{"formula": "amorphous Ga-Zn-O with Ga:Zn = 5:1", "case": "Ga atom (neighbours O at 1.83, 1.85 and 1.95 Å; nearest metal Ga at 3.02 Å; 1.55 Å from the defect) with the most spin in its sphere at an O vacancy (charge +1; the missing O was bonded to 3 Ga and 1 Zn; nearest metals Ga at 1.6 Å, Zn at 2.2 Å, Ga at 2.5 Å, Ga at 2.5 Å and Ga at 3.2 Å)", "xc": "HSE06 on r²SCAN geometries", "remark": "not checked against measurements; a learned potential made the glass; this method's Ga and In couplings were 30 to 70% too small in two measured radicals; the isotropic part lacks core polarization; this form is never the stable one in HSE06", "⁶⁹Ga isotropic hyperfine coupling constant [MHz]": 3457, "smallest-magnitude ⁶⁹Ga A-tensor principal value [MHz]": 3376, "⁶⁹Ga hyperfine coupling Ayy (intermediate-magnitude principal value) [MHz]": 3377, "largest-magnitude ⁶⁹Ga A-tensor principal component [MHz]": 3617}
{"formula": "Ga2O3 in the amorphous state", "case": "Ga atom (neighbours O at 1.85, 1.87 and 1.89 Å; nearest metal Ga at 2.86 Å; 1.81 Å from the defect) with the most spin in its sphere at an O vacancy holding one H (charge 0; as H on metal; the missing O was bonded to 3 Ga; nearest metals Ga at 1.7 Å, Ga at 1.8 Å, Ga at 2.1 Å, Ga at 3.4 Å and Ga at 3.4 Å)", "xc": "r2SCAN", "remark": "not checked against measurements; a learned potential made the glass; this method's Ga and In couplings were 30 to 70% too small in two measured radicals; the isotropic part lacks core polarization; this form is never the stable one in HSE06", "⁶⁹Ga isotropic hyperfine coupling constant [MHz]": 2497, "smallest-magnitude ⁶⁹Ga A-tensor principal value [MHz]": 2424, "⁶⁹Ga hyperfine coupling Ayy (intermediate-magnitude principal value) [MHz]": 2427, "largest-magnitude ⁶⁹Ga A-tensor principal component [MHz]": 2640}
{"formula": "InGaZnO4 in a low-density amorphous state at 4.75 g/cm³", "case": "Ga atom (neighbours O at 1.88, 1.90 and 1.92 Å; nearest metal Ga at 2.81 Å; 1.78 Å from the defect) with the most spin in its sphere at an O vacancy holding two H (charge +1; as H2; the missing O was bonded to 1 Ga and 2 Zn; nearest metals Ga at 1.8 Å, Zn at 2.6 Å, Zn at 2.8 Å, In at 3.1 Å and Ga at 3.7 Å)", "xc": "HSE06 on r²SCAN geometries", "remark": "not checked against measurements; a learned potential made the glass; the structure isn't a minimum in HSE06; this method's Ga and In couplings were 30 to 70% too small in two measured radicals; the isotropic part lacks core polarization; this form is never the stable one in HSE06", "⁶⁹Ga isotropic hyperfine coupling constant [MHz]": 3034, "smallest-magnitude ⁶⁹Ga A-tensor principal value [MHz]": 2958, "⁶⁹Ga hyperfine coupling Ayy (intermediate-magnitude principal value) [MHz]": 2960, "largest-magnitude ⁶⁹Ga A-tensor principal component [MHz]": 3185}
{"formula": "amorphous In-Ga-O with In:Ga = 1:1", "case": "Ga atom (neighbours O at 1.83, 1.84 and 1.87 Å; H at 1.98 Å; nearest metal Ga at 2.92 Å; 1.98 Å from the defect) with the most spin in its sphere at an O vacancy holding two H (charge +1; as H2; the missing O was bonded to 3 Ga; nearest metals Ga at 1.8 Å, Ga at 2.2 Å, Ga at 2.3 Å, Ga at 3.3 Å and In at 3.4 Å)", "xc": "r2SCAN", "remark": "not checked against measurements; a learned potential made the glass; it may ionize in a larger cell; this method's Ga and In couplings were 30 to 70% too small in two measured radicals; the isotropic part lacks core polarization; this form is never the stable one in HSE06", "⁶⁹Ga isotropic hyperfine coupling constant [MHz]": 1234, "smallest-magnitude ⁶⁹Ga A-tensor principal value [MHz]": 1186, "⁶⁹Ga hyperfine coupling Ayy (intermediate-magnitude principal value) [MHz]": 1187, "largest-magnitude ⁶⁹Ga A-tensor principal component [MHz]": 1327}
{"formula": "amorphous In-Ga-Zn oxide (In:Ga:Zn = 1:3:6)", "case": "Ga atom (neighbours O at 1.81, 1.81 and 1.81 Å; nearest metal Ga at 2.73 Å; 1.76 Å from the defect) at an O vacancy (charge +1; the missing O was bonded to 2 Ga and 1 Zn; nearest metals Ga at 1.6 Å, Ga at 1.8 Å, Zn at 2.5 Å, Ga at 3.4 Å and Zn at 3.5 Å)", "xc": "LAK on r²SCAN geometries", "remark": "not checked against measurements; a learned potential made the glass; the isotropic part lacks core polarization; this form is never the stable one in HSE06", "⁶⁹Ga isotropic hyperfine coupling constant [MHz]": 474, "smallest-magnitude ⁶⁹Ga A-tensor principal value [MHz]": 417, "⁶⁹Ga hyperfine coupling Ayy (intermediate-magnitude principal value) [MHz]": 418, "largest-magnitude ⁶⁹Ga A-tensor principal component [MHz]": 588}
{"formula": "amorphous Ga-Zn-O with Ga:Zn = 2:1", "case": "Ga atom (neighbours O at 1.85, 1.87, 1.92 and 1.97 Å; nearest metal Ga at 2.92 Å; 2.21 Å from the defect) at an O vacancy (charge +1; the missing O was bonded to 3 Ga; nearest metals Ga at 1.6 Å, Ga at 1.9 Å, Ga at 2.2 Å, Zn at 3.4 Å and Ga at 3.5 Å)", "xc": "HSE06 on r²SCAN geometries", "remark": "not checked against measurements; a learned potential made the glass; this method's Ga and In couplings were 30 to 70% too small in two measured radicals; the isotropic part lacks core polarization; this form is never the stable one in HSE06", "⁶⁹Ga isotropic hyperfine coupling constant [MHz]": 17.5, "smallest-magnitude ⁶⁹Ga A-tensor principal value [MHz]": 9.4, "⁶⁹Ga hyperfine coupling Ayy (intermediate-magnitude principal value) [MHz]": 10.6, "largest-magnitude ⁶⁹Ga A-tensor principal component [MHz]": 32.3}
{"formula": "amorphous In-Ga-O with In:Ga = 1:5", "case": "Ga atom (neighbours O at 1.82, 1.84, 1.85 and 1.85 Å; nearest metal Ga at 3.01 Å; 4.63 Å from the defect) at an O vacancy (charge +1; the missing O was bonded to 1 In and 2 Ga; nearest metals Ga at 1.9 Å, In at 2.2 Å, Ga at 2.4 Å, Ga at 3.4 Å and Ga at 3.7 Å)", "xc": "HSE06 on r²SCAN geometries", "remark": "not checked against measurements; a learned potential made the glass; this method's Ga and In couplings were 30 to 70% too small in two measured radicals; the isotropic part lacks core polarization; this form is never the stable one in HSE06", "⁶⁹Ga isotropic hyperfine coupling constant [MHz]": 50.9, "smallest-magnitude ⁶⁹Ga A-tensor principal value [MHz]": 49.1, "⁶⁹Ga hyperfine coupling Ayy (intermediate-magnitude principal value) [MHz]": 49.4, "largest-magnitude ⁶⁹Ga A-tensor principal component [MHz]": 54.1}
{"formula": "amorphous 1:3:2 indium-gallium-zinc oxide", "case": "Ga atom (neighbours O at 1.83, 1.83, 1.85 and 1.90 Å; nearest metal Ga at 2.98 Å; 3.55 Å from the defect) at interstitial H (charge 0; as H on metal; nearest metals Zn at 1.7 Å, Zn at 1.9 Å, Zn at 2.7 Å, In at 2.8 Å and Zn at 2.8 Å)", "xc": "LAK on r²SCAN geometries", "remark": "a learned potential made the glass; the isotropic part lacks core polarization; this form is never the stable one in HSE06", "⁶⁹Ga isotropic hyperfine coupling constant [MHz]": -21.1, "smallest-magnitude ⁶⁹Ga A-tensor principal value [MHz]": -19.3, "⁶⁹Ga hyperfine coupling Ayy (intermediate-magnitude principal value) [MHz]": -21.5, "largest-magnitude ⁶⁹Ga A-tensor principal component [MHz]": -22.4}